First-principles data

When adsorbed SiCl₄ on Si-terminated C54-TiSi₂(111) is calculated with rev-vdW-DF2, the max. Cl-Si bond length (adsorbate) is 2.04 Å.